{"compound": "Al4GeSb2Te", "space_group": "I-42m", "method": "HSE", "theoretical VBM–CBM gap [eV]": 1.58}
{"compound": "PdThOTe", "space_group": "P4/nmm", "method": "HSE", "theoretical VBM–CBM gap [eV]": 0.00}